First-principles data

r²SCAN+rVV10 with HSE06 band edges gives Ba on the In site in zincblende indium arsenide [#216] (remark: this method missed its lab check) an upper limit of the stable charge-state range of 1 e and a minimum stable charge q$_{min}$ of 0.00 e.

r2SCAN meta-GGA predicts that an H atom (neighbours Zn at 1.72 Å (which has 4 O), In at 1.85 Å (4 O); nearest O at 2.42 and 2.56 Å) at interstitial H (charge 0; as H on metal; nearest metals Zn at 1.7 Å, In at 1.8 Å, Zn at 2.7 Å, Ga at 3.3 Å and In at 3.4 Å) in amorphous In-Ga-Zn oxide (In:Ga:Zn = 1:1:2) (remark: a learned potential made the glass; the structure isn't a minimum in HSE06; this form is never the stable one in HSE06) has a one-third of the trace of the ¹H hyperfine tensor of 248 MHz, a ¹H hyperfine coupling tensor principal component (smallest in magnitude) of 245 MHz, a principal hyperfine parameter A$_{ii}$ of ¹H (second largest in magnitude) of 247 MHz and a ¹H A-tensor principal value (largest by absolute value) of 250 MHz.